Within r2SCAN+rVV10, Na3Sr2PaS6 in C2/m is found to have an electron density-of-states effective mass of 21 mₑ, a N$_{C}$ (300 K) of 2.4e+21 cm⁻³, an energy separation to the next conduction band of 0.15 eV, a m$_{h}$* of 1.8 mₑ, a m*$_{DOS}$,h of 4.6 mₑ and a valence-band effective DOS at 300 K of 2.5e+20 cm⁻³.

Li$_{2}$Na$_{2}$P$_{2}$S$_{6}$ in C2/m, #12 was studied in r²SCAN, where its electron density-of-states effective mass equals 0.65 mₑ, its N$_{C}$ (300 K) equals 1.3e+19 cm⁻³, its energy separation to the next conduction band equals 0.92 eV, its m$_{h}$* equals 1.7 mₑ, its m*$_{DOS}$,h equals 2.1 mₑ and its valence-band effective DOS at 300 K equals 7.9e+19 cm⁻³.

Within r²SCAN, Zn$_{2}$Si$_{2}$SbAs$_{3}$ in C2, #5 is found to have an electron density-of-states effective mass of 0.15 mₑ, a N$_{C}$ (300 K) of 1.5e+18 cm⁻³, an energy separation to the next conduction band of 0.64 eV, a m$_{h}$* of 0.32 mₑ, a m*$_{DOS}$,h of 0.40 mₑ and a valence-band effective DOS at 300 K of 6.3e+18 cm⁻³.

Within r²SCAN, AuNa$_{2}$KO$_{2}$ in Pnnm, #58 is found to have an electron density-of-states effective mass of 2.7 mₑ, a N$_{C}$ (300 K) of 1.1e+20 cm⁻³, an energy separation to the next conduction band of 0.15 eV, a m$_{h}$* of 12 mₑ, a m*$_{DOS}$,h of 17 mₑ and a valence-band effective DOS at 300 K of 1.7e+21 cm⁻³.

Within r2SCAN+U, VLa$_{3}$O$_{6}$ in Cmc2$_{1}$, #36 is found to have an electron density-of-states effective mass of 1.4 mₑ, a N$_{C}$ (300 K) of 4.2e+19 cm⁻³, a gap to the next-higher conduction band in the same spin channel of 0.35 eV, an absolute energy difference between the majority- and minority-spin conduction band edges of 0.35 eV, a m$_{h}$* of 15 mₑ and a m*$_{DOS}$,h of 5.9 mₑ.

Within r²SCAN, CdHgK$_{2}$F$_{6}$ in P2$_{1}$/c, #14 is found to have an electron density-of-states effective mass of 0.53 mₑ, a N$_{C}$ (300 K) of 9.7e+18 cm⁻³, an energy separation to the next conduction band of 1.57 eV, a m$_{h}$* of 1.3 mₑ, a m*$_{DOS}$,h of 6.4 mₑ and a valence-band effective DOS at 300 K of 4.1e+20 cm⁻³.

Within r²SCAN, AlAgSi$_{3}$O$_{8}$ in P-1, #2 is found to have an electron density-of-states effective mass of 0.54 mₑ, a N$_{C}$ (300 K) of 1e+19 cm⁻³, an energy separation to the next conduction band of 2.04 eV, a m$_{h}$* of 22 mₑ, a m*$_{DOS}$,h of 15 mₑ and a valence-band effective DOS at 300 K of 1.5e+21 cm⁻³.

PuYBaO$_{6}$ in P-31c, #163 was studied in r²SCAN, where its electron density-of-states effective mass equals 13 mₑ, its N$_{C}$ (300 K) equals 1.2e+21 cm⁻³, its gap to the next-higher conduction band in the same spin channel equals 0.00 eV, its absolute energy difference between the majority- and minority-spin conduction band edges equals 0.15 eV, its m$_{h}$* equals 4.1 mₑ and its m*$_{DOS}$,h equals 2.6 mₑ.